Computed values

SiH2I2* → SiH2I* + I* on Si-terminated PtSi(011) (b < a < c) with 17.7 Pt nm⁻² preadsorbed, 1.58 nm² cell
functional: r²SCAN+rVV10//rev-vdW-DF2
remark: the same calculation in rev-vdW-DF2 missed its lab check on clean surfaces' barriers; an adsorbed state may be short-lived; it may split as it lands; the saddle is mainly another motion than the bond's breaking; further bonds break past the saddle
activation energy (Ea) relative to the adsorbed reactant state: 0.12 eV

the reaction Al(CH3)3* → Al(CH3)2* + CH3* on Rh(111) precovered with 1.9 acac per nm², 1.57 nm² cell, acac: acetylacetonate
functional: RPBE//rev-vdW-DF2
remark: an adsorbed state may be short-lived
activation energy (Ea) relative to the adsorbed reactant state: 0.06 eV

reaction Ti(N(CH3)2)2Cl2* → Ti(N(CH3)2)Cl2* + N(CH3)2* on Si-terminated C54-TiSi2(111) precovered with 3.7 N(CH3)2 per nm², 1.36 nm² cell
functional: RPBE//rev-vdW-DF2
remark: the barrier may be too high, as the path starts above the reactants' lowest state; the layer rearranges into a higher form than its reference, and a lower one may exist; the reactant is unbound in this method, so this means little
activation energy (Ea) relative to the adsorbed reactant state: 4.82 eV

dissociation SiH3CH3* → SiH2CH3* + H* on the mixed Ni/Si-terminated NiSi(111) surface precovered with 1.9 dmap per nm², 1.54 nm² cell, dmap: 1-dimethylamino-2-propoxide
functional: rev-vdW-DF2
remark: this method missed its lab check on clean surfaces' barriers; an adsorbed state may be short-lived; the layer has a lower arrangement that the search missed; the saddle has no imaginary mode on a rigid slab; the barrier may be too low, as DFT didn't follow the whole path; the top lies below the separated reactants or products
activation energy (Ea) relative to the adsorbed reactant state: -0.02 eV

the reaction cyclo[CH(SiCl)CHCHCHCH]* → (Cp)* + SiCl* on Sc/Si-terminated ScSi(010) (axes c < a < b)
functional: rev-vdW-DF2
remark: this method missed its lab check; the path may rise further; only an estimate, as no saddle converged
activation energy (Ea) relative to the adsorbed reactant state: 0.21 eV

Co(CO)3(NO)* → Co(CO)3* + NO* step on a mixed Al/Co-terminated CoAl(110) slab carrying 4.4 co-adsorbed CH3 per nm², 0.91 nm² cell
functional: rev-vdW-DF2
remark: this method missed its lab check on clean surfaces' barriers; the layer rearranges into a higher form than its reference, and a lower one may exist; the barrier may be too high, as the path starts above the reactants' lowest state; the saddle has no imaginary mode on a rigid slab
activation energy (Ea) relative to the adsorbed reactant state: 0.69 eV

CH3Cl(a) → CH3(a) + Cl(a) on the Al-terminated (10-11) face of Ni2Al3
functional: rev-vdW-DF2
remark: this method missed its lab check
activation energy (Ea) relative to the adsorbed reactant state: 0.25 eV
transition-state energy referenced to the vapour-phase reactant: -0.21 eV

reaction HI* → H* + I* on Ru(0001) precovered with 1.3 dmbd per nm², 1.59 nm² cell, dmbd: 2,3-dimethylbutadiene
functional: r²SCAN+rVV10//rev-vdW-DF2
remark: the same calculation in rev-vdW-DF2 missed its lab check on clean surfaces' barriers
activation energy (Ea) relative to the adsorbed reactant state: 0.18 eV
reverse activation energy relative to the separately adsorbed products: 2.71 eV

reaction MoCp2Cl2* → MoCp2Cl* + Cl* on Mo(110) precovered with 11.4 Si per nm², 1.75 nm² cell
functional: r²SCAN+rVV10//rev-vdW-DF2
remark: the same calculation in rev-vdW-DF2 missed its lab check on clean surfaces' barriers; the surface itself rearranges
activation energy (Ea) relative to the adsorbed reactant state: 0.30 eV

reaction Co(Me-amd)2* → Co(CH3NC(CH3)NCH2)(Me-amd)* + H* on Co/Si-terminated CoSi(100) precovered with 20.5 Co per nm², 1.56 nm² cell, Me-amd: N,N'-dimethylacetamidinate
functional: optB88-vdW//rev-vdW-DF2
remark: the same calculation in rev-vdW-DF2 missed its lab check on clean surfaces' barriers
activation energy (Ea) relative to the adsorbed reactant state: 0.87 eV
transition-state energy referenced to the vapour-phase reactant: -4.58 eV

Al(CH3)2Cl* → Al(CH3)Cl* + CH3* on F-precovered, Al-terminated Al3Ta(110) (15.1 F/nm²), 1.4 nm² cell
functional: rev-vdW-DF2
remark: this method missed its lab check on clean surfaces' barriers; the surface itself rearranges; the layer rearranges into a lower form than its reference; the layer has a lower arrangement that the search missed; the saddle has no imaginary mode on a rigid slab; counts from the reactant's rearranged layer; the search may have missed a lower arrangement of the layer; may include a further rebuilding of the surface
activation energy (Ea) relative to the adsorbed reactant state: 1.98 eV

SiH3SiHSiH3–H bond-breaking step Si3H8* → SiH3SiHSiH3* + H* on Si-terminated t-MoSi2(112) with 1.8 C6H6 nm⁻² preadsorbed, 1.65 nm² cell
functional: RPBE//rev-vdW-DF2
remark: the reactant is unbound in this method, so this means little
activation energy (Ea) relative to the adsorbed reactant state: 0.93 eV